Computed values

non-crystalline Ga-Zn oxide of metal composition Ga:Zn = 5:1, Zn atom (bonded to 4 O; 3.05 Å from the defect) at interstitial H (charge +1; as a hydroxyl; nearest metals Ga at 2.4 Å, Zn at 2.6 Å, Ga at 2.6 Å, Zn at 3.1 Å and Ga at 3.1 Å) by HSE06 on r2SCAN geometries (remark: such values missed their lab check; a learned potential made the glass; includes a lasting rearrangement of the glass) => ⁶⁷Zn quadrupole coupling C_Q (eQV_zz/h) -15.4 MHz
a-In–Ga–Zn–O with cation ratio In:Ga:Zn = 1:3:6, Zn atom (bonded to 4 O at 1.94 to 2.04 Å), defect-free, quenched sample 5 by LAK on r2SCAN geometries (remark: such values missed their lab check; a learned potential made the glass; the sign means little, as η is near 1) => ⁶⁷Zn quadrupole coupling C_Q (eQV_zz/h) -18.1 MHz
non-crystalline Ga-Zn oxide of metal composition Ga:Zn = 1:1, Zn atom (bonded to 4 O; 4.00 Å from the defect) at an O vacancy (charge 0; the missing O was bonded to 2 Ga and 1 Zn; nearest metals Ga at 1.5 Å, Ga at 1.6 Å, Zn at 2.3 Å, Zn at 3.3 Å and Ga at 3.6 Å) by HSE06 on r2SCAN geometries (remark: such values missed their lab check; a learned potential made the glass) => ⁶⁷Zn quadrupole coupling C_Q (eQV_zz/h) -23.0 MHz
amorphous In-Ga-Zn oxide (In:Ga:Zn = 1:1:4), Zn atom (bonded to 4 O; 3.70 Å from the defect) at an O vacancy holding one H (charge +1; as H on metal; the missing O was bonded to 1 Ga and 2 Zn; nearest metals Ga at 1.8 Å, Zn at 2.1 Å, Zn at 2.8 Å, Zn at 3.2 Å and Zn at 3.3 Å) by DFT (r2SCAN) (remark: such values missed their lab check; a learned potential made the glass) => ⁶⁷Zn quadrupole coupling C_Q (eQV_zz/h) -17.2 MHz, asymmetry parameter η of the electric field gradient tensor 0.56
a-In–Ga–Zn–O with cation ratio In:Ga:Zn = 3:2:1, Zn atom (bonded to 4 O; 3.98 Å from the defect) at an O vacancy (charge +2; the missing O was bonded to 1 In and 2 Ga; nearest metals In at 2.3 Å, Ga at 2.3 Å, Ga at 2.4 Å, In at 2.9 Å and In at 3.4 Å) by DFT (r2SCAN) (remark: such values missed their lab check; a learned potential made the glass; includes a lasting rearrangement of the glass) => ⁶⁷Zn quadrupole coupling C_Q (eQV_zz/h) 25.7 MHz, asymmetry parameter η of the electric field gradient tensor 0.18
non-crystalline Ga-Zn oxide of metal composition Ga:Zn = 1:5, Zn atom (bonded to 4 O at 1.95 to 2.08 Å), defect-free, quenched sample 6 by LAK on r2SCAN geometries (remark: such values missed their lab check; a learned potential made the glass) => ⁶⁷Zn quadrupole coupling C_Q (eQV_zz/h) -11.2 MHz
amorphous InGaZnO4, Zn atom (bonded to 5 O; 3.87 Å from the defect) at an O vacancy (charge +2; the missing O was bonded to 1 In, 1 Ga and 2 Zn; nearest metals Zn at 1.9 Å, Ga at 2.0 Å, Zn at 2.4 Å, In at 2.5 Å and Ga at 3.2 Å) by LAK on r2SCAN geometries (remark: such values missed their lab check; a learned potential made the glass) => ⁶⁷Zn quadrupole coupling C_Q (eQV_zz/h) 12.3 MHz
a-In–Ga–Zn–O with cation ratio In:Ga:Zn = 5:1:6, Zn atom (bonded to 4 O; 2.80 Å from the defect) at interstitial H (charge -1; as a hydroxyl; nearest metals Zn at 2.6 Å, In at 2.7 Å, Ga at 2.8 Å, Zn at 2.8 Å and In at 2.8 Å) by DFT (r2SCAN) (remark: such values missed their lab check; a learned potential made the glass; it may ionize in a larger cell; metals trap two of the electrons, and in HSE06 such forms are almost never as stable as charge +1) => ⁶⁷Zn quadrupole coupling C_Q (eQV_zz/h) 44.9 MHz, asymmetry parameter η of the electric field gradient tensor 0.53
non-crystalline In-Zn oxide of metal composition In:Zn = 1:3, Zn atom (bonded to 4 O; 2.13 Å from the defect) at an O vacancy with one H 2.5 Å away (charge -1; as H on metal; the missing O was bonded to 1 In and 3 Zn; the metals nearest to the vacant site are Zn at 1.5 Å, Zn at 1.7 Å, In at 2.1 Å, Zn at 2.1 Å and Zn at 3.1 Å) by LAK on r2SCAN geometries (remark: such values missed their lab check; a learned potential made the glass; it may ionize in a larger cell; metals trap two of the electrons, and in HSE06 such forms are almost never as stable as charge +1) => ⁶⁷Zn quadrupole coupling C_Q (eQV_zz/h) 21.1 MHz
amorphous Ga-Zn oxide (Ga:Zn = 2:1), Zn atom (bonded to 4 O at 1.95 to 2.04 Å), defect-free, quenched sample 7 by r2SCAN with semicore states (remark: such values missed their lab check; a learned potential made the glass) => ⁶⁷Zn quadrupole coupling C_Q (eQV_zz/h) -15.9 MHz
a-In–Ga–Zn–O with cation ratio In:Ga:Zn = 2:1:3, Zn atom (bonded to 3 O; to 4 O without the defect; 2.11 Å from the defect) at an O vacancy (charge 0; the missing O was bonded to 2 In and 2 Zn; nearest metals In at 1.3 Å, Zn at 2.1 Å, In at 2.4 Å, Zn at 3.1 Å and Zn at 3.1 Å) by DFT (r2SCAN) (remark: such values missed their lab check; a learned potential made the glass) => ⁶⁷Zn quadrupole coupling C_Q (eQV_zz/h) 14.2 MHz, asymmetry parameter η of the electric field gradient tensor 0.58
a-In–Ga–Zn–O with cation ratio In:Ga:Zn = 3:1:1, Zn atom (bonded to 4 O at 1.95 to 2.00 Å), defect-free, quenched sample 6 by LAK on r2SCAN geometries (remark: such values missed their lab check; a learned potential made the glass) => ⁶⁷Zn quadrupole coupling C_Q (eQV_zz/h) -15.8 MHz
non-crystalline In-Zn oxide of metal composition In:Zn = 1:5, Zn atom (bonded to 4 O; 3.51 Å from the defect) at an O vacancy (charge +2; the missing O was bonded to 4 Zn; nearest metals Zn at 1.9 Å, Zn at 2.0 Å, Zn at 2.1 Å, Zn at 2.9 Å and Zn at 3.3 Å) by HSE06 on r2SCAN geometries (remark: such values missed their lab check; a learned potential made the glass) => ⁶⁷Zn quadrupole coupling C_Q (eQV_zz/h) 14.3 MHz
amorphous In-Ga-Zn oxide (In:Ga:Zn = 2:3:1), Zn atom (bonded to 4 O; 3.38 Å from the defect) at an O vacancy holding two H (charge +2; as one H on metal and a hydroxyl; the missing O was bonded to 2 In and 1 Ga; nearest metals Ga at 1.8 Å, In at 2.1 Å, In at 2.5 Å, Ga at 2.9 Å and Zn at 3.1 Å) by LAK on r2SCAN geometries (remark: such values missed their lab check; a learned potential made the glass) => ⁶⁷Zn quadrupole coupling C_Q (eQV_zz/h) 10.0 MHz
non-crystalline In-Zn oxide of metal composition In:Zn = 1:2, Zn atom (bonded to 3 O; to 4 O without the defect; 2.07 Å from the defect) at an O vacancy (charge +2; the missing O was bonded to 3 Zn; nearest metals Zn at 2.1 Å, Zn at 2.2 Å, Zn at 2.8 Å, Zn at 2.8 Å and Zn at 3.2 Å) by DFT (r2SCAN) (remark: such values missed their lab check; a learned potential made the glass) => ⁶⁷Zn quadrupole coupling C_Q (eQV_zz/h) 52.3 MHz, asymmetry parameter η of the electric field gradient tensor 0.24
a-In–Ga–Zn–O with cation ratio In:Ga:Zn = 1:4:1, Zn atom (bonded to 4 O at 1.91 to 2.33 Å), defect-free, quenched sample 3 by r2SCAN with semicore states (remark: such values missed their lab check; a learned potential made the glass) => ⁶⁷Zn quadrupole coupling C_Q (eQV_zz/h) -44.9 MHz